Computed values

PET-MAD (a learned potential) gives a (31-40) GB in ruthenium decorated with C in void 2 and missing its tightly packed Ru atom a ΔE_seg per defect of -0.905 eV, a γ_GB of 1.72 J m⁻² and an excess volume V_ex of 0.466 Å.

HSE06 (VASP, on a learned potential's structure) predicts that O hopping along Ge(for Si³⁺)-CH2(for O)-Ge(for Si⁴⁺) at a Si(001)/SiO2 interface, model A (across 1: Si-O-Si 118°) has an energy of formation relative to the atom in the silicon crystal of 1.68 eV and a migration energy of 2.09 eV.

HSE06 (VASP, on relaxed structures, arrangements: 3, mesh: 4, test path: True) gives the silicon atom hop along the Si⁰–Si¹⁺–O path in model A of the Si(111)–SiO2 interface (entry 18, with Si–Si length 2.39 Å and Si–O–Si bond angle 135°) at an applied strain of -2.0% an energy of formation relative to the atom in the silicon crystal of 3.53 eV and a migration energy of 0.352 eV.

OrbMol (a learned potential, on PBE0 structures) gives the insertion AlCl + H3Si–OH → H3Si–AlCl–OH a BE of the complex of 34.63 kJ/mol, an insertion barrier height of 54.72 kJ/mol and a ΔE_r of -112.85 kJ/mol.